DFT results

Crystal  Space group  Case  Method  Remark  Result
orthorhombic CaIn2Pd  Cmcm, no. 63  r2SCAN structure, axes a < c < b  PBEsol  -  ballistic conductance per area (across the (001) plane) 0.567 ×10¹⁵ S/m²; ballistic conductance per area (across the (100) plane) 0.483 ×10¹⁵ S/m²; ballistic conductance per area (across the (010) plane) 0.398 ×10¹⁵ S/m²; ballistic conductance per area (across the (110) plane) 0.477 ×10¹⁵ S/m²; ballistic conductance per area (across the (101) plane) 0.505 ×10¹⁵ S/m²; ballistic conductance per area (across the (011) plane) 0.530 ×10¹⁵ S/m²
alpha-PtZr  -  r2SCAN structure, axes a < c < b  LAK  the lattice has imaginary phonons at 295 K in one or more functionals  ballistic conductance per area (across the (001) plane) 0.344 ×10¹⁵ S/m²; ballistic conductance per area (across the (100) plane) 0.495 ×10¹⁵ S/m²; ballistic conductance per area (across the (010) plane) 0.359 ×10¹⁵ S/m²; ballistic conductance per area (across the (110) plane) 0.487 ×10¹⁵ S/m²; ballistic conductance per area (across the (101) plane) 0.472 ×10¹⁵ S/m²; ballistic conductance per area (across the (011) plane) 0.341 ×10¹⁵ S/m²
orthorhombic LuNiSi2  Cmcm, no. 63  r2SCAN structure, axes a < c < b  PBEsol  -  ballistic conductance per area (across the (111) plane) 0.576 ×10¹⁵ S/m²
tetragonal BePd2  I4/mmm, no. 139  -  PBEsol  not checked against measurements  ballistic conductance per area (across the (001) plane) 0.766 ×10¹⁵ S/m²; ballistic conductance per area (across the (100) plane) 0.902 ×10¹⁵ S/m²; ballistic conductance per area (across the (110) plane) 0.908 ×10¹⁵ S/m²; ballistic conductance per area (across the (101) plane) 0.876 ×10¹⁵ S/m²; ballistic conductance per area (across the (111) plane) 0.909 ×10¹⁵ S/m²; ballistic conductance per area (mean over all planes) 0.867 ×10¹⁵ S/m²
full-Heusler Ga2LiRh  -  -  r2SCAN  not checked against measurements  ballistic conductance per area (across the (001) plane) 0.932 ×10¹⁵ S/m²; ballistic conductance per area (across the (110) plane) 0.890 ×10¹⁵ S/m²; ballistic conductance per area (across the (111) plane) 0.924 ×10¹⁵ S/m²; ballistic conductance per area (mean over all planes) 0.915 ×10¹⁵ S/m²
hexagonal Ge2Ni3Sr  P63/mmc, no. 194  -  TASK  not checked against measurements  ballistic conductance per area (across the (0001) plane) 0.124 ×10¹⁵ S/m²; ballistic conductance per area (across the (10-10) plane) 0.717 ×10¹⁵ S/m²; ballistic conductance per area (across the (11-20) plane) 0.698 ×10¹⁵ S/m²; ballistic conductance per area (across the (10-11) plane) 0.698 ×10¹⁵ S/m²; ballistic conductance per area (mean over all planes) 0.565 ×10¹⁵ S/m²
Pt5SiSb  P4/mmm  r2SCAN structure  HSE06  -  ballistic conductance per area (across the (001) plane) 0.543 ×10¹⁵ S/m²; ballistic conductance per area (across the (100) plane) 0.362 ×10¹⁵ S/m²; ballistic conductance per area (across the (110) plane) 0.408 ×10¹⁵ S/m²; ballistic conductance per area (across the (101) plane) 0.427 ×10¹⁵ S/m²; ballistic conductance per area (across the (111) plane) 0.416 ×10¹⁵ S/m²
SrAg5  P6/mmm  -  LAK  not checked against measurements  ballistic conductance per area (across the (0001) plane) 0.787 ×10¹⁵ S/m²; ballistic conductance per area (across the (10-10) plane) 0.547 ×10¹⁵ S/m²; ballistic conductance per area (across the (11-20) plane) 0.561 ×10¹⁵ S/m²; ballistic conductance per area (across the (10-11) plane) 0.724 ×10¹⁵ S/m²; ballistic conductance per area (mean over all planes) 0.654 ×10¹⁵ S/m²
tetragonal Ba5Sn3  I4/mcm, no. 140  r2SCAN structure  r2SCAN with spin–orbit coupling  its Fermi surface is small, so slight doping could change this greatly  ballistic conductance per area (across the (001) plane) 0.0211 ×10¹⁵ S/m²; ballistic conductance per area (across the (100) plane) 0.0460 ×10¹⁵ S/m²; ballistic conductance per area (across the (110) plane) 0.0476 ×10¹⁵ S/m²; ballistic conductance per area (across the (101) plane) 0.0433 ×10¹⁵ S/m²; ballistic conductance per area (across the (111) plane) 0.0458 ×10¹⁵ S/m²
fluorite-type LuH2  Fm-3m  r2SCAN structure  LAK  -  ballistic conductance per area (across the (001) plane) 0.496 ×10¹⁵ S/m²; ballistic conductance per area (across the (110) plane) 0.534 ×10¹⁵ S/m²; ballistic conductance per area (across the (111) plane) 0.567 ×10¹⁵ S/m²
orthorhombic GeSc  Cmcm, no. 63  r2SCAN structure, axes c < a < b  PBEsol  -  ballistic conductance per area (across the (001) plane) 0.783 ×10¹⁵ S/m²; ballistic conductance per area (across the (100) plane) 0.232 ×10¹⁵ S/m²; ballistic conductance per area (across the (010) plane) 0.322 ×10¹⁵ S/m²; ballistic conductance per area (across the (110) plane) 0.254 ×10¹⁵ S/m²; ballistic conductance per area (across the (101) plane) 0.584 ×10¹⁵ S/m²; ballistic conductance per area (across the (011) plane) 0.736 ×10¹⁵ S/m²
W3Ni2N  P4132  r2SCAN structure  LAK  -  ballistic conductance per area (across the (001) plane) 0.192 ×10¹⁵ S/m²; ballistic conductance per area (across the (110) plane) 0.184 ×10¹⁵ S/m²; ballistic conductance per area (across the (111) plane) 0.186 ×10¹⁵ S/m²